Within PBEsol on rescaled r²SCAN geometries, a suspended (100)-oriented film, 5.01 nm in thickness, of cubic Ir (Fm-3m, #225) (number of atomic layers N = 26) (remark: this method missed its lab check on elements' work functions) is found to have a Φ of 5.68 eV.
A suspended (001)-oriented film, 2.86 nm in thickness, of tetragonal Al3Ru2 (I4/mmm, #139) (20 atomic layers, Al termination top and bottom, bulk-truncated d_12(Al–Ru) = 1.26 Å) was studied in DFT (r2SCAN) (remark: this method missed its lab check on elements' work functions), where its Φ equals 3.29 eV.
Within PBEsol on rescaled r²SCAN geometries, a suspended (10-11)-oriented film, 2.9 nm in thickness, of hexagonal Ti (P6_3/mmc, #194) (26 atomic layers thick, outermost Ti layer on each side 0.37 Å from the subsurface layer before relaxation) (remark: this method missed its lab check on elements' work functions) is found to have a Φ of 4.19 eV.
Within DFT (r2SCAN), a free-standing [2-1-10] nanowire (d = 1.07 nm) of hexagonal TaSi2 (P6_222, #180) (Ta10Si20 per period, 30 atoms in total) (remark: this method missed its lab check on elements' work functions; partly reconstructed from the ideal cut; magnetic here, unlike the bulk, perhaps spuriously) is found to have a Φ of 4.47 eV.
CN adlayer on the Al/Ru-terminated RuAl(110) surface (surface cell area 1.01 nm²) was studied in rev-vdW-DF2 (remark: at best metastable in rev-vdW-DF2; a forced packing, past saturation), where its electron work function at a surface coverage of 13.8 nm⁻² equals 8.75 eV and its layer-averaged Bader charge of the adsorbates at a surface density of 13.8 nm⁻² equals -0.58 e.
Within RPBE on rescaled r²SCAN geometries, a suspended (101)-oriented film, 1.17 nm in thickness, of tetragonal Ta2Si (I4/mcm, #140) (18 atomic layers, Ta termination top and bottom, bulk-truncated d_12(Ta–Si) = 0.34 Å) (remark: this method missed its lab check on elements' work functions) is found to have a Φ of 3.87 eV.
Within RPBE on rescaled r²SCAN geometries, a free-standing 2.94 nm thick (110) film of MoSi2 (I4/mmm) (13 atomic layers, with 5.6 F atoms/nm² adsorbed in an ordered layer on the top face) (remark: this method missed its lab check on elements' work functions) is found to have a (Φ_top + Φ_bottom)/2 of 4.75 eV.
A suspended (110)-oriented film, 1.14 nm in thickness, of cubic Cu (Fm-3m, #225) (thickness: 9 atomic layers, adsorbate: H (ordered, top side only), coverage: 5.5 atoms/nm²) was studied in PBEsol on rescaled r²SCAN geometries (remark: this method missed its lab check on elements' work functions), where its (Φ_top + Φ_bottom)/2 equals 4.78 eV.
Within PBEsol on rescaled r²SCAN geometries, a free-standing 3.1 nm thick (111) film of TiSi2 (Fddd) (with a the shortest axis and c the longest, 50 atomic layers, both faces Si-terminated and cut 0.28 Å above the next Si layer) (remark: this method missed its lab check on elements' work functions; partly reconstructed from the ideal cut) is found to have a Φ of 4.98 eV.
initially clean NiSi(010) (Pnma setting, b the shortest axis) after adsorption of 28.3 F/nm² (1.13 nm² surface cell) was studied in r²SCAN+rVV10 (remark: a rebuilt layer, which a real surface needn't reach; the starting surface has a lower form), where its electron work function equals 6.36 eV and its shift in work function (ΔΦ) caused by the surface modification equals 1.58 eV.
an adlayer of EtCp on Al-terminated NiAl(100) (surface cell area 1.49 nm²) was studied in rev-vdW-DF2, where its electron work function at a surface coverage of 4.7 nm⁻² equals 3.68 eV and its layer-averaged Bader charge of the adsorbates at a surface density of 4.7 nm⁻² equals -1.30 e.
Within PBEsol on rescaled r²SCAN geometries, a suspended (0001)-oriented film, 1.04 nm in thickness, of trigonal Al3Pt2 (P-3m1, #164) (10 atomic layers, Al termination top and bottom, bulk-truncated d_12(Al–Pt) = 0.97 Å) (remark: this method missed its lab check on elements' work functions) is found to have a Φ of 4.26 eV.
Within PBEsol on rescaled r²SCAN geometries, a free-standing 3.1 nm thick (110) film of PtAl (P213) (54 atomic layers, both faces Al-terminated and cut 0.65 Å above the next Al/Pt layer) (remark: this method missed its lab check on elements' work functions) is found to have a Φ of 4.69 eV.
the Au(100) surface carrying 17.8 adsorbed sulfur atoms per nm², with no termination before adsorption (1.34 nm² surface cell) was studied in r²SCAN+rVV10 (remark: a rebuilt layer, which a real surface needn't reach; this method missed its lab check on level shifts), where its electron work function equals 5.99 eV and its shift in work function (ΔΦ) caused by the surface modification equals 0.87 eV.
Within rev-vdW-DF2, acetylacetonate adsorbed on Rh(100) (1.82 nm² cell, acac: acetylacetonate) is found to have an electron work function at a surface coverage of 2.2 nm⁻² of 4.20 eV, a layer-averaged Bader charge of the adsorbates at a surface density of 2.2 nm⁻² of -0.79 e, an electron work function at a surface coverage of 2.8 nm⁻² of 4.17 eV, a layer-averaged Bader charge of the adsorbates at a surface density of 2.8 nm⁻² of -0.76 e, an electron work function at a surface coverage of 3.3 nm⁻² of 3.45 eV and a layer-averaged Bader charge of the adsorbates at a surface density of 3.3 nm⁻² of -0.68 e.
A suspended (111)-oriented film, 0.74 nm in thickness, of cubic Mo3Si (Pm-3n, #223) (atomic layers: 11, termination: Si on both faces) was studied in PBEsol on rescaled r²SCAN geometries (remark: this method missed its lab check on elements' work functions), where its Φ equals 4.38 eV.